DFT results

r2SCAN shifted to the HSE06 gap predicts that Y2CF2 (space group P-3m1) has a refractive index at 589 nm (across c) of 3.27 and a refractive index at 589 nm (along c) of 2.51.

r2SCAN shifted to the HSE06 gap+SOC gives intermetallic Cs2NaInBi2 (space group Ibam) a refractive index at 589 nm (along a) of 2.96, a refractive index at 589 nm (along b) of 3.13 and a refractive index at 589 nm (along c) of 3.36.

r2SCAN+U shifted to the HSE06 gap predicts that MgMn2Si4O12 (space group C2) has a refractive index at 589 nm (nearly perpendicular to the ab plane) of 1.68, a refractive index at 589 nm (along b) of 1.84 and a refractive index at 589 nm (at 9° from a) of 1.84.

r2SCAN shifted to the HSE06 gap predicts that Li10N3At (space group P-6m2) has a refractive index at 589 nm (across c) of 2.44 and a refractive index at 589 nm (along c) of 2.40.

r2SCAN shifted to the HSE06 gap predicts that La4N2Se2S (space group C2/m) has a refractive index at 589 nm (at 10° from c) of 2.77, a refractive index at 589 nm (along b) of 2.81 and a refractive index at 589 nm (nearly perpendicular to the bc plane) of 2.89.

r2SCAN+rVV10 shifted to the HSE06 gap predicts that C12H12CuN8 (space group P-1) has a refractive index at 589 nm (at 36° from b) of 1.63, a refractive index at 589 nm (at 65° from b) of 1.98 and a refractive index at 589 nm (at 24° from c) of 2.22.

r2SCAN+U shifted to the HSE06 gap predicts that CoP4O12 (space group P-1) has a refractive index at 589 nm (at 55° from c) of 1.72, a refractive index at 589 nm (at 3° from a) of 1.75 and a refractive index at 589 nm (at 35° from c) of 2.21.

r2SCAN shifted to the HSE06 gap gives CsSO3Cl (space group P21/c) a refractive index at 589 nm (at 31° from a) of 1.60, a refractive index at 589 nm (along b) of 1.63 and a refractive index at 589 nm (at 54° from c) of 1.68.

r2SCAN shifted to the HSE06 gap gives La4Cu4O4Se3S (space group P4mm) a refractive index at 589 nm (across c) of 2.74 and a refractive index at 589 nm (along c) of 2.59.

r2SCAN+U shifted to the HSE06 gap gives the lithium chromium fluoride LiCrF4 (space group I41md) a refractive index at 589 nm (across c) of 1.54 and a refractive index at 589 nm (along c) of 1.57.

r2SCAN+U shifted to the HSE06 gap gives the magnesium nickel oxide Mg7NiO8 (space group P4/mmm) a refractive index at 589 nm (across c) of 1.77 and a refractive index at 589 nm (along c) of 1.74.

r2SCAN+U shifted to the HSE06 gap gives the strontium chromium oxide Sr3Cr2O8 (space group P-1) a refractive index at 589 nm (at 44° from c) of 2.15, a refractive index at 589 nm (at 29° from a) of 2.20 and a refractive index at 589 nm (at 19° from b) of 2.24.

r2SCAN+U shifted to the HSE06 gap predicts that the rubidium lithium uranium chloride RbLiUCl5 (space group C2/c) has a refractive index at 589 nm (at 3° from a) of 1.69, a refractive index at 589 nm (along b) of 1.69 and a refractive index at 589 nm (nearly perpendicular to the ab plane) of 1.70.

r2SCAN shifted to the HSE06 gap gives La(OH)2F (space group P21/m) a refractive index at 589 nm (at 18° from a) of 1.69, a refractive index at 589 nm (at 12° from c) of 1.69 and a refractive index at 589 nm (along b) of 1.70.

r2SCAN shifted to the HSE06 gap+SOC gives calcioaravaipaite (Ca2PbAlF9) a refractive index at 589 nm (at 45° from b) of 1.57, a refractive index at 589 nm (at 46° from a) of 1.58 and a refractive index at 589 nm (at 8° from c) of 1.59.

r2SCAN shifted to the HSE06 gap predicts that Rb3Eu(BO3)2 (space group Pnnm) has a refractive index at 589 nm (along a) of 1.73, a refractive index at 589 nm (along b) of 1.79 and a refractive index at 589 nm (along c) of 1.96.